When Sc$_3$SbTe$_2$ (space group No. 71) is calculated with r²SCAN+rVV10, the D$_{calc}$ is 5.62 g cm⁻³, the decomposition energy ΔE$_d$ (compound minus competing phases) is 42 meV/atom, the cohesive energy per atom is 4.68 eV atom⁻¹ and the N(E$_F$) is 0.62 per eV per atom.

We ran r²SCAN+rVV10 on ordered In$_{1.5}$Al$_{0.5}$Ge$_{0.5}$Si$_{0.5}$As$_2$ (space group No. 31) and found that its D$_{calc}$ is 5.04 g cm⁻³, its decomposition energy ΔE$_d$ (compound minus competing phases) is 30 meV/atom and its cohesive energy per atom is 3.59 eV atom⁻¹.

When AlGe (space group No. 2) is calculated with r²SCAN, the D$_{calc}$ is 3.91 g cm⁻³, the decomposition energy ΔE$_d$ (compound minus competing phases) is 51 meV/atom, the cohesive energy per atom is 3.68 eV atom⁻¹ and the N(E$_F$) is 0.02 per eV per atom.

We ran r²SCAN+rVV10 on MgGe$_4$Te$_5$ (space group No. 166) and found that its D$_{calc}$ is 6.02 g cm⁻³, its decomposition energy ΔE$_d$ (compound minus competing phases) is 62 meV/atom and its cohesive energy per atom is 3.26 eV atom⁻¹.

We ran r²SCAN on Sc3NaC (space group No. 221) (no spin) and found that its D$_{calc}$ is 2.75 g cm⁻³ and its N(E$_F$) is 1.082 per eV per atom.

When LiBaN (space group No. 198) is calculated with r²SCAN+rVV10, the D$_{calc}$ is 5.23 g cm⁻³, the decomposition energy ΔE$_d$ (compound minus competing phases) is -3 meV/atom and the cohesive energy per atom is 3.47 eV atom⁻¹.

We ran r²SCAN+U on Ca2FeMo3O12 (space group I41/a) and found that its D$_{calc}$ is 4.62 g cm⁻³ and its decomposition energy ΔE$_d$ (compound minus competing phases) is 30 meV/atom.

We ran r²SCAN+rVV10 on LuAg3Te3 (space group R-3) and found that its D$_{calc}$ is 7.82 g cm⁻³, its decomposition energy ΔE$_d$ (compound minus competing phases) is 23 meV/atom and its cohesive energy per atom is 3.65 eV atom⁻¹.